Calculated properties

When CH3NC* ⟶ CH2NC* + H* at the Ni-terminated (100) facet of δ-phase Ni2Si (lattice constants b < a < c) is calculated with optB88-vdW//rev-vdW-DF2 (remark: the same calculation in rev-vdW-DF2 missed its lab check), the intrinsic activation energy of the surface step, from the adsorbed reactant is 1.05 eV. When Al0.75Sc0.25N (wurtzite), Zn content 8.33% and Si content 8.33% of cation sites (stress-free, one quasi-random Al28Sc12Si4Zn4N48 cell, uniform polarization reversal through the layered hexagonal structure) is calculated with r2SCAN+rVV10, the V‡ per cation site is 21.33 Å³, the (c/a)_TS is 1.278 and the calculated band-gap energy (at the transition state) is 2.08 eV. We ran r2SCAN+rVV10 on a single Mo adatom on one layer of pseudomorphic Au on W(110) (remark: the added element's arrangement is assumed) and found that its exchange-reaction energy with a surface atom is -2.605 eV. When WCl6 adsorbed on the bare (111) facet of Rh (coverage 1.01 per nm², reacted: split into WCl5 (on Rh) and Cl (on Rh), 1 W-Cl bond opened) is calculated with r2SCAN+rVV10 (remark: this method missed its lab check; other products may be lower), the E_ads for reactive adsorption from the gas phase (negative if exothermic) is -5.53 eV. When the abstraction MoOF4(g) + SiCl3(g) → MoOF3(g) + SiCl3F(g) is calculated with ωB97M-V//ωB97X-D3(BJ), the quantum tunnelling correction factor at 100 °C from the Eckart model for the highest transition state is 1, the quantum tunnelling correction factor at 200 °C from the Eckart model for the highest transition state is 1, the quantum tunnelling correction factor at 300 °C from the Eckart model for the highest transition state is 1 and the quantum tunnelling correction factor at 400 °C from the Eckart model for the highest transition state is 1. When oxygen vacancy with incorporated nitrogen near the interface between amorphous Al2O3 and the amorphous InGaZnO4 beneath it (2.4 Å into the amorphous InGaZnO4 from interface 1) is calculated with HISS (remark: one site in one model; includes a wider rearrangement of the stack; not checked against measurements), the binding energy of N relative to a free N atom (positive if bound), charge state +1 before and after binding is 3.74 eV. When the gas-phase reaction Se(OH)2 → Se(OH) + OH is calculated with r2SCAN-D4//PBE0-D3(BJ) (remark: not checked against measurements), the bond dissociation energy at 298 K (as an enthalpy) is 280.5 kJ mol⁻¹. We ran r²SCAN on a Ga atom (bonded to 4 O at 1.80 to 1.86 Å) in a-In–Ga–Zn–O with cation ratio In:Ga:Zn = 2:1:2 (defect-free, quenched sample 1) (remark: such values missed their lab check; a learned potential made the glass) and found that its ⁷¹Ga C_Q is 17.5 MHz and its electric-field-gradient (EFG) asymmetry η is 0.64. When N(CH3)2* → CH3NCH2* + H* on the Si/Ti-terminated C54-TiSi2(131) surface (lattice parameters a < b < c) is calculated with harmonic transition-state theory on r2SCAN+rVV10//rev-vdW-DF2 (remark: the same calculation in rev-vdW-DF2 missed its lab check on barriers), the log10 of the rate constant of the forward reaction in s⁻¹ at 200 °C is 1.7, the log10 of the rate constant of the forward reaction in s⁻¹ at 300 °C is 3.4, the log10 of the rate constant of the forward reaction in s⁻¹ at 400 °C is 4.6 and the log10 of the reverse rate coefficient in s⁻¹ per surface site at 300 °C, for unit coverages of the reacting species is 3.8. When an O atom (neighbours Ga at 1.82 Å (which has 4 O), Zn at 1.92 Å (4 O), In at 2.06 Å (6 O); 2.37 Å from the defect) at interstitial H (charge 0; as H on metal; nearest metals Zn at 1.7 Å, Ga at 2.4 Å, Zn at 2.5 Å, Ga at 2.8 Å and In at 3.0 Å) in non-crystalline InGaZnO4 formed by cooling at 270 kelvin per picosecond is calculated with HSE06 on r2SCAN geometries (remark: a learned potential made the glass; the structure isn't a minimum in HSE06; this form is never the stable one in HSE06), the Ns↑ − Ns↓ in the atom's PAW sphere is 0.005 electrons and the p-electron spin moment of the atom within its PAW sphere is 0.134 electrons. When Pd5HgAs in No. 123 (r2SCAN structure) is calculated with r2SCAN + Boltzmann transport with a constant mean free path (remark: this method missed its lab check; a component's sign depends on the scattering that is assumed), the weak-field ordinary Hall coefficient at 295 K with the magnetic field along the a axis is 1.88 ×10⁻¹⁰ m³/C, the low-field ordinary Hall coefficient RH at 295 K for B ∥ c is 1.44 ×10⁻¹⁰ m³/C and the orientation-averaged normal Hall coefficient at 295 K (low field, negative for n-type conduction) is 1.73 ×10⁻¹⁰ m³/C. When Li2MgPb in No. 225 (r2SCAN structure) is calculated with HSE06 + Boltzmann transport with a constant mean free path (remark: the same calculation in r2SCAN missed its lab check; the mean Hall coefficient's sign depends on the scattering that is assumed), the ordinary RH (295 K, B → 0) is 0.671 ×10⁻¹⁰ m³/C. When the aqueous conversion of [Zn(NH2OH)(H2O)5]²⁺ (octahedral, singlet, ligand bound by 1 amine N, protonated at O on N) to [Zn(NH2OH)(H2O)4]²⁺ (trigonal bipyramidal, singlet, ligand bound by 1 amine N, protonated at O on N) (balanced by liquid water; ligand, in any protonation state: hydroxylamine) is calculated with LC-ωPBE-D3(BJ)/SMD//B3LYP-D4 with no outer waters (remark: not checked against measurements; a structure keeps a stray imaginary mode), the standard Gibbs energy change (ΔG°, 25 °C) is 2.2 kJ mol⁻¹. When the reaction Al(CH3)2(Cp)* → Al(CH3)2* + (Cp)* on Al-terminated RuAl(100) is calculated with rev-vdW-DF2 (remark: this method missed its lab check), the intrinsic activation energy of the surface step, from the adsorbed reactant is 0.19 eV and the transition-state energy referenced to the vapour-phase reactant is -1.43 eV. When a Ga atom (bonded to 4 O at 1.82 to 1.92 Å) in amorphous In-Ga-Zn oxide (In:Ga:Zn = 1:3:2) (defect-free, quenched sample 7) is calculated with r2SCAN with semicore states (remark: such values missed their lab check; a learned potential made the glass), the ⁷¹Ga C_Q is 22.2 MHz. When a Pca2_1 HfO2 (001) slab in vacuum (6 cation layers) (polar axis c, at -1.5% biaxial strain, with 1 × (OH⁻ added on the positive face and H⁺ added on the negative face) per 25 Å² cell) is calculated with r2SCAN+rVV10 (remark: not checked against measurements), the layer-resolved ECoN, cation layer 1 from the positive (P+) polar surface is 5.6, the layer-resolved ECoN, cation layer 2 from the positive (P+) polar surface is 6.8, the layer-resolved ECoN, cation layer 3 from the positive (P+) polar surface is 6.8, the layer-resolved ECoN, cation layer 4 from the positive (P+) polar surface is 6.8, the layer-resolved ECoN, cation layer 5 from the positive (P+) polar surface is 6.7 and the layer-resolved ECoN, cation layer 6 from the positive (P+) polar surface is 5.8. We ran rev-vdW-DF2//r2SCAN+rVV10 on the reaction [C7H5O2]* + Ru(tmm)(CO)3 → [C7H5O2]Ru(tmm)(CO)2* + CO (Ru(tmm)(CO)3 = tricarbonyl(trimethylenemethane)ruthenium) at a full inhibitor layer of benzoic acid (bound by PhCOOH + NH2* → C7H5O2* + NH3; 4.3 per nm²) on a-Si3N4 with 4.3 NH2/nm² and 4.3 NH/nm² (1.16 nm² cell) (remark: not checked against measurements; from a constrained structure, not a true saddle; its edge-sharing tetrahedra may be unusually reactive; one patch of a glass that a learned potential made; the slab has a lower form) and found that its TS energy relative to separated reactants is 5.15 eV and its reaction barrier from the adsorbed state is 5.60 eV. When YOsB4 in Pbam (r2SCAN structure, axes c < a < b) is calculated with r2SCAN + SOC + Boltzmann transport with a constant mean free path (remark: the same calculation in r2SCAN missed its lab check), the apparent carrier density 1/(e·abs(⟨RH⟩)) at 295 K is 0.710 ×10²² cm⁻³ and the Hall mobility at 295 K divided by the mean free path in nm is 2.77 cm²/(V s). We ran r2SCAN+rVV10 on the reaction Ru(tmm)(CO)3 → Ru(tmm)(CO)2* + CO (Ru(tmm)(CO)3 = tricarbonyl(trimethylenemethane)ruthenium) on OH-terminated amorphous TiO2 (4.1 OH nm⁻²) (1.46 nm² cell) (remark: one patch of a glass that a learned potential made) and found that its length of the Ru-O bond created by the reaction, measured in the product is 2.28 Å. We ran r2SCAN on r2SCAN+rVV10 geometries on a free-standing (001) film of 6 cation layers cut from polar orthorhombic (Pca21) ZrO2 (polar axis c, 1×2 cell, with 2 × (OH⁻ added on the positive face and H⁺ added on the negative face), doped with 2 N for O and 1 O vacancy per 53 Å² cell, dopants in the outermost cation layer at the polarization's positive face) (remark: not checked against measurements; includes a lasting rearrangement of the host) and found that its E_sol (NH3 in, H2O out) is 2.091 eV per N. We ran ωB97M-V//r2SCAN+rVV10 on the reaction [C2H3O2]* + HfI4 → I* + [C2H3O2]HfI3 at a full inhibitor layer of acetic acid (bound by AcOH + OH* → C2H3O2* + H2O; 3.4 per nm²), less one molecule per cell, on OH-terminated amorphous SiO2 (4.1 OH nm⁻²) (1.45 nm² cell) (remark: not checked against measurements; one patch of a glass that a learned potential made; the slab has a lower form) and found that its TS energy relative to separated reactants is 0.10 eV, its reaction barrier from the adsorbed state is 1.68 eV and its overall reaction energy, separated reactants to separated products is 0.25 eV. We ran r²SCAN on yttrium-doped wurtzite Al0.75Sc0.25N (8.33% of cation sites) ((0001) film at +3% biaxial strain, one quasi-random Al32Sc12Y4N48 cell, single domain) (remark: not checked against measurements) and found that its piezoelectric constant e33 is 3.13 C m⁻², its piezoelectric constant e31 is -0.63 C m⁻², its piezoelectric constant e15 is -0.10 C m⁻² and its clamped-film piezoelectric coefficient e31,f is -2.85 C m⁻². We ran ωB97M-V//ωB97X-D3(BJ) on the gas-phase ion-pair formation e⁻ + Ta(NEt)F3 → Ta(NEt)F2⁺ + F⁻ + e⁻ (remark: not checked against measurements) and found that its thermodynamic threshold energy at 0 K is 11.11 eV. When missing O atom near the interface of a HfO2 film on Si(001) (5.3 Å into the amorphous HfO2 from interface 1, the upper (001) face of Si against HfO2, at a site bonded to 3 Hf) is calculated with HSE (remark: one site in one model; one charge is only metastable; the glass itself may hold the carrier; the defect moves or rebonds away from this site; not converged with the cell's size; a lower structure may be missing; this method missed its lab check; includes rebonding), the ΔQ (+2/0) is 14.3 amu^½ Å.